First-principles data

Formula & Symmetry & System & Theory & Remark & ΔE$_f$ [eV/atom] & lab value \\
\hline
VNi$_5$ & F$\bar{4}$3m & - & SOGGA & - & 0.0 & - \\
Sc$_3$Sb$_2$Te & P$\bar{3}$m1 & - & OFR2 & - & -1.1 & - \\
GaAsO$_4$ & C2/m & - & DFT (r2SCAN) & - & -1.5 & GaAsO4 (P3121): formation enthalpy = -240.6 kcal/mol (298 K) \\
CoCuSb$_3$ & P6$_3$mc & - & vdW-DF-C09 & - & 0.2 & - \\
Sc2RhCu & Fm-3m & - & RPA@r2SCAN & - & -0.6 & - \\
Mg$_4$In$_3$Ga & P4/mmm & - & DFT (PBEsol) & - & -0.1 & - \\
Au$_3$Hg$_2$In$_3$Se$_8$ & P$\bar{4}$ & - & PET-OMat-S (machine-learned potential) & - & -0.3 & - \\
Mg$_2$Hf$_2$Pt$_4$SbAs$_3$ & C2 & - & DFT (LDA) & doubtful: it includes the strain energy of another functional's geometry & -0.8 & - \\
Ti$_3$Fe$_4$Sn & P4/mmm & - & DFT (r2SCAN) & - & -0.1 & - \\
PbGeSi$_4$N$_8$ & I$\bar{4}$ & - & DFT (PBEsol) & doubtful: two programs disagree under PBEsol & -0.5 & - \\
NbMoSe$_4$ & P$\bar{3}$m1 & - & DFT (LDA) & - & -0.8 & - \\
Zn$_3$Hg$_3$S$_4$Te$_2$ & P3m1 & - & PBEsol+D3(BJ) & doubtful: it includes the strain energy of another functional's geometry & -0.3 & - \\
Au$_6$Al & R$\bar{3}$ & - & optB86b-vdW & - & -0.1 & - \\
Mo$_5$Co & C2/m & - & r2SCAN+rVV10 & doubtful: it includes the strain energy of another functional's geometry & 0.3 & - \\
Cd$_3$S$_2$Te & Cm & ordered, space group P1 & DFT (r2SCAN) & - & -0.7 & - \\
Sc$_3$ZnN & Cmcm & - & hybrid DFT (HSE06) & - & -1.0 & - \\
YSc2Sb3 & I4/mmm & - & DFT (r2SCAN) & - & -1.2 & - \\
Ba2GaSnP & P21/m & - & DFT (PBEsol) & - & -0.8 & - \\
Ta$_3$VNi$_2$ & Fmm2 & - & DFT (r2SCAN) & - & -0.2 & - \\
GdCuAl4Ge2 & R-3m & - & DFT (PBEsol) & - & -0.4 & - \\
CaZr4N5 & I4/m & - & r2SCAN+rVV10 & - & -1.9 & - \\
Sr$_4$N$_2$FCl & R$\bar{3}$m & - & AM05 & doubtful: it includes the strain energy of another functional's geometry & -1.9 & - \\
Zr$_2$MnRh & Immm & - & DFT (PBEsol) & - & -0.5 & - \\
Ga$_2$InB$_2$As$_5$ & Imm2 & - & PBEsol+D3 & doubtful: it includes the strain energy of another functional's geometry & 0.0 & - \\